Calculated properties

formula & symmetry & system & method & remark & result \\
\hline
tetragonal ScTiIr$_{2}$ & #123 & on the lattice of ScTiNi2 & r²SCAN-L & - & average DOS within approximately ±0.2 eV of the Fermi level 0.778 states/eV per atom; mean Fermi speed 3.621 10⁵ m/s \\
rhombohedral tin carbide & #160 & - & r²SCAN+SOC & - & ΔE$_{f}$ 0.70 eV atom⁻¹ \\
Ga8P7Sb & I-42m & on the lattice of Ga8As7Sb & r2SCAN & - & mean NN distance 2.463 Å; average distance from the P site to its 4 nearest neighbors 2.459 Å \\
trigonal CaSbAsO$_{6}$ & #149 & - & PBEsol & - & modulus of rigidity (Hill average) 59.10 GPa; aggregate Young's modulus Y (VRH) 151.2 GPa; elastic stiffness coefficient c$_{11}$ 272.4 GPa; elastic stiffness coefficient c$_{12}$ 120.5 GPa; elastic stiffness coefficient c$_{13}$ 56.45 GPa \\
cubic Rb$_{2}$LiAlH$_{6}$ & #225 & - & HSE06 & - & ΔE$_{f}$ -0.27 eV atom⁻¹ \\
hexagonal titanium monotelluride & #187 & - & HSE06 & doubtful: it includes the strain energy of another functional's geometry & ΔE$_{f}$ -0.72 eV atom⁻¹ \\
tetragonal Pt$_{2}$AgCu$_{3}$ & #123 & - & r2SCAN & - & K$_{0}$ 176 GPa \\
W2ZrS5Te & Cm & - & HLE17 & doubtful & orientationally averaged effective hole mass (harmonic average) 3.269 m₀ \\
tetragonal Co$_{8}$Ni & #139 & - & HSE06 & - & volume per atom 11.4 Å³/atom \\
tetragonal SrNi$_{2}$P$_{2}$ & #139 & - & WC & doubtful: it includes the strain energy of another functional's geometry & ΔE$_{f}$ -0.84 eV atom⁻¹ \\
YAu3O6 & P-1 & on the lattice of ScAu3O6 & r2SCAN & - & mean NN distance 1.989 Å; average distance from the Y site to its 6 nearest neighbors 2.225 Å \\
BaSn & P63/mmc & - & PET-OMat-S (machine-learned potential) & - & ΔE$_{f}$ -0.54 eV atom⁻¹ \\
hexagonal Sc$_{3}$Hf$_{3}$MnTeSe & #174 & no spin & PBEsol & - & average DOS within approximately ±0.4 eV of the Fermi level 0.989 states/eV per atom; ΔE vs. FM start 13.91 meV per Mn atom \\
Pb2MgSi2O7 & P-421m & - & LDA & - & calculated lowest direct bandgap 2.646 eV \\
orthorhombic MoIrSi & #62 & - & r2SCAN & - & volume per atom 14.1 Å³/atom \\
orthorhombic C$_{4}$H$_{10}$N$_{2}$O$_{2}$ & #62 & +1.6% biaxial strain in the (100) plane, other dimensions held & SevenNet-l3i5+D3(BJ) (machine-learned potential) & - & E(ε) − E(0) 0.778 meV/atom; direction-averaged in-plane stress σ$_{ip}$ (positive for tension) 0.769 GPa \\